Al2O3/In0.5Ga0.5As(001) stack (cation-terminated substrate), As vacancy (charge +1; 7.9 Å into the In0.5Ga0.5As from the interface; nearest its centre are In at 2.1 Å, In at 2.1 Å and Ga at 3.0 Å) in a stack; PBEsol on HSE06 geometries (remark: atoms' shifts narrowly missed their lab check; one small model of the interface; the alloy is an ordered stand-in); defect-induced As 3d XPS binding energy shift in the initial-state approximation, averaged over the 2 atoms forming the lower-valued of 2 sets located 4.2 Å from the center of the defect: 0.08 eV; defect-induced initial-state As 3d binding-energy shift for one atom 4.2 Å from the defect center (higher-valued of 2 site types at that distance): 0.13 eV; defect-induced initial-state As 3d binding-energy shift for one atom 4.3 Å from the defect center (lower-valued of 2 site types at that distance): 0.16 eV; average initial-state As 3d BE shift due to the defect for the 2 atoms in the higher-valued of 2 groups 4.3 Å from its center: 0.27 eV; initial-state contribution to the defect-induced Ga 2p binding-energy shift of an atom 4.8 Å from the defect's center: 0.18 eV
the reaction Ir(Me-amd)(CO)2* + O* → Ir(CH3NC(CH3)NCH2)(CO)2* + OH* on Ir(111), Me-amd: N,N'-dimethylacetamidinate; RPBE//rev-vdW-DF2; barrier height from the separately adsorbed reactants: 1.49 eV
diamond cubic elemental silicon, complex of a C interstitial and a substitutional Al atom, charge -1, atom: Si with 1 C at 1.80 Å, 3 Si at 2.33 to 2.44 Å and 1 Al at 2.63 Å, 1.8 Å from the defect; r²SCAN ΔSCF (remark: such values missed their lab check; one k-point can split like atoms by about 0.3 eV; the frozen core may make Si's shifts 10 to 20% too large); Si 2p XPS chemical shift relative to the defect-free host: -0.18 eV; initial-state Si 2p binding-energy shift with respect to the pristine crystal: -0.24 eV; screening contribution to the Si 2p binding-energy shift with respect to the pristine crystal: 0.06 eV
rock-salt HfN (space group Fm-3m), (110) top surface, current in that plane and perpendicular to [1-10], single crystal with fully diffuse surfaces; r²SCAN + a Boltzmann size-effect model (remark: not checked against measurements; its bulk resistivity comes from a calculation that missed its lab check); square-wire resistivity at 295 K and 5 nm linewidth: 25.7 micro-ohm cm; square-wire resistivity at 295 K and 10 nm linewidth: 20.4 micro-ohm cm; square-wire resistivity at 295 K and 20 nm linewidth: 17.8 micro-ohm cm
amorphous InGaZnO4 of low density (4.75 g/cm³), O vacancy (charge +1; the missing O was bonded to 3 In; nearest metals In at 2.1 Å, In at 2.3 Å, In at 2.5 Å, Ga at 3.2 Å and Zn at 3.6 Å); HSE06 on r²SCAN geometries (remark: not checked against measurements; a learned potential made the glass; it may ionize in a larger cell; this form is never the stable one in HSE06); square root of the second central moment of the full EPR spectrum due to In, Ga and H hyperfine interactions: 224.3 mT; rms EPR linewidth ΔB_rms (whole pattern, In, Ga and H hyperfine structure, top-contributing nucleus left out): 132.7 mT; spin-density participation ratio normalised to a cell of about 170 atoms: 0.145
N_O defect in a-In-Zn-O (In/Zn = 1/1), EF = EC, relative to ½N2 and ½O2, O site with In neighbors at 2.08, 2.09, 2.26 and 2.33 Å in the pristine host; HISS (remark: a learned potential made the glass; not checked against measurements, and a related check on crystals missed; a single hole may be bound too weakly; one site in one model); energy required to form the defect in charge state 0: 5.25 eV
wurtzite AlN doped with La (8.33% of all cation sites), with the dopants restricted to alternating c-planes, Al44La4N48 periodic cell, no epitaxial constraint, relaxed lattice; r²SCAN+rVV10; stiffened longitudinal acoustic velocity along c: 10.04 km s⁻¹
an intermediate of the gas-phase ligand exchange RuF5 + AlCl3 → RuClF4 + AlCl2F, quartet, with both the old and the new bonds, off the path; ωB97X-D3(BJ) (remark: spin-contaminated); ΔS(298 K, 1 bar) relative to separated reactants: -173.4 J/(mol K); Hirshfeld partial charge summed over the first reactant's atoms: -0.02 e; net unpaired spin population on the atoms from the first reactant: 2.96